Computed values

cubic Al₂CTa₃ (space group P4₁32), F replacing C (F_C), substitution level 1/4
functional: DFT-r2SCAN
lattice parameter a: 7.078 Å
average distance from the dopant site to its 6 nearest neighbors: 2.309 Å
relative variation of the volume per atom: 0.805 %